DFT results

Within r2SCAN meta-GGA, CaMg on amorphous HfO2 (remark: a learned potential made the glass) is found to have a metal work function after separation from the dielectric of 2.841 eV.
Within r2SCAN with HSE06 band edges, Pt7Cu/3C-SiC(110) (remark: this method failed its lab check) is found to have an electron barrier height of 0.56 eV and a hole barrier height of 1.66 eV.
Within r2SCAN+rVV10, the interface between iron(110) and monoclinic tungsten trioxide-type tungsten trioxide (001) is found to have an interface spacing of 1.10 Å.
a tetragonal zinc phosphide (001)/tetragonal InGaP2(001) [zincblende (100)] junction was studied in r2SCAN+rVV10, where its work of separation (WoS) equals 0.80 J m-2, its shortest interfacial contact distance equals 2.40 Å and its interface dipole (ID) equals -0.04 eV.
Within r2SCAN+rVV10, a hexagonal Pt2Si3(0001)/zircon-type zirconium silicate (100) junction (remark: this method failed a lab check: work of separation) is found to have a work of separation (WoS) of 1.23 J m-2.
Pnma IrGe(001) on Cm InGa3N4(010) [wurtzite (11-20)] was studied in r2SCAN+rVV10, where its shortest interfacial contact distance equals 1.91 Å and its interface dipole (ID) equals 0.14 eV.
a tetragonal MnIr(110)/hexagonal Zr5Ge3(0001) junction was studied in r2SCAN+rVV10, where its work of separation (WoS) equals 4.03 J m-2, its shortest interfacial contact distance equals 2.44 Å and its contact potential difference equals 0.78 eV.
the gallium nitride/amorphous Y0.6Be0.4O1.3 interface was studied in r2SCAN with hybrid band edges (remark: a learned potential made the glass; this method failed a lab check: barrier for electrons), where its CBO (insulator relative to the semiconductor) equals 1.764 eV.
ZrGa2/zinc telluride (110) was studied in r2SCAN with HSE06 band edges (remark: this method failed its lab check), where its electron barrier height equals 1.00 eV and its hole barrier height equals 0.96 eV.
Within r2SCAN+rVV10, the interface between titanium nitride (001) and β-NaFeO2-type magnesium silicon nitride (010) (remark: this method failed its lab check) is found to have an interfacial cleavage energy of 1.23 J m-2, an interfacial work of adhesion (bounded above by 2γ of the metal) of 1.23 J m-2 and an equilibrium contact angle of 108 °.
NbPt2 on GaN(000-1) was studied in r2SCAN meta-GGA, where its interface energy equals 1.86 J m-2.
a NaCl-type terbium arsenide (100)/layered lithium niobite (0001) Schottky contact was studied in r2SCAN+rVV10 with HSE06 band edges (remark: this method failed a lab check: a barrier's change between two metals on one substrate; 4f levels left out), where its electron barrier height equals 2.17 eV and its hole barrier height equals 0.18 eV.
phosphorene on PbFI was studied in r2SCAN+rVV10, where its E_bind equals 13.18 meV/Å^2, its interlayer separation equals 3.666 Å and its interfacial dipole shift equals 0.135 eV.
In(101) on TaN(10−10) (tungsten carbide structure) was studied in r2SCAN+rVV10, where its interfacial cleavage energy equals 1.24 J m-2, its interfacial work of adhesion (bounded above by 2γ of the metal) equals 1.03 J m-2, its equilibrium contact angle equals 0 ° and its interface spacing equals 2.34 Å.
Within r2SCAN+rVV10, a hexagonal hafnium(0001)/triclinic magnesium pyrovanadate (001) junction is found to have a shortest interfacial contact distance of 2.06 Å and an interface dipole (ID) of 0.29 eV.
Ni-for-Ti substitution at the C49-TiSi2(131)//Si(111) interface (0.65 x 10^14 cm^-2) was studied in r2SCAN meta-GGA (remark: another sort of site lies lower; a nearly equal site gives another shift; an idealized interface; this method failed its lab check), where its E_interface − E_bulk(C49-TiSi2) of the dopant equals -1.31 eV and its change in electron barrier height upon doping equals 0.00 eV.
Within r2SCAN+rVV10 with HSE06 band edges, the interface between copper(111) and carbon(111) (diamond type) is found to have an electron barrier height of 3.81 eV.
Within r2SCAN+rVV10, R-3m Ba2NF(10-14) on Pm-3m SrTiO3(100) is found to have a work of separation (WoS) of 3.00 J m-2, a shortest interfacial contact distance of 1.84 Å and an interface dipole (ID) of -2.67 eV.
Within r2SCAN with HSE06 band edges, Y5Ge3/silicon(001) is found to have an electron barrier height of 0.06 eV and a hole barrier height of 1.06 eV.
the interface between CuZn(110) and wolframite-type zinc tungstate (010) was studied in r2SCAN+rVV10 (remark: this method failed a lab check: a work of adhesion's change between two substrates), where its interfacial cleavage energy equals 0.71 J m-2, its interfacial work of adhesion (bounded above by 2γ of the metal) equals 0.71 J m-2 and its equilibrium contact angle equals 124 °.
Within r2SCAN meta-GGA, the tungsten diselenide monolayer/amorphous neodymium dititanate interface (remark: a learned potential made the glass; this method failed its lab check) is found to have a density of the insulating layer of 5.272 g cm⁻³ and an ε_inf (insulator) of 4.298.
As substituting for Si at the Ti5Si3(10-11)/Si(001) interface (1.69 x 10^14 cm^-2) was studied in HSE06 hybrid DFT (remark: another sort of site lies lower; an idealized interface; the same calculation in r2SCAN failed its lab check), where its change in electron barrier height upon doping equals -0.02 eV.
Within r2SCAN with HSE06 band edges, BePd on 6H-SiC(0001) (remark: this method failed its lab check) is found to have an electron barrier height of 1.37 eV and a hole barrier height of 1.54 eV.
a B1 magnesium oxide (100)/fcc nickel(111) junction was studied in r2SCAN+rVV10 (remark: an idealized interface; this method failed its lab check), where its inverse interface capacitance 1/C_i (ions relaxed) equals -1.5 m²/F and its excess equivalent oxide thickness Δt_eq with ions relaxed in the field equals -0.5 Å.